First-principles data

crystal & system & theory & remark & energy of the crystal that it was cut from relative to the bulk monoclinic (P21/c) phase [meV per cation] \\
\hline
slab model of the tetragonal HfO2 (100) surface (P42/nmc, free-standing, 3 cation layers) & indexed with a = 3.6 Å, b = 3.6 Å, c = 5.2 Å, no adsorbates & one-shot HSE06 on r2SCAN+rVV10 orbitals and geometries & not checked against measurements & 155.5 \\
a free-standing (111) film of 5 cation layers cut from polar orthorhombic (Pca21) ZrO2 & polar axis c, with 4 × (O replaced by NH) on each face per 46 Å² cell & r2SCAN+rVV10 & not checked against measurements & 34.8 \\
a free-standing (100) film of 8 cation layers cut from polar orthorhombic (Pca21) Hf0.5Zr0.5O2 & polar axis c, Hf and Zr in alternate planes, in-plane lattice relaxed, with areas as cut, bare, faces named by its polarization as cut & r2SCAN on r2SCAN+rVV10 geometries & not checked against measurements & 54.6 \\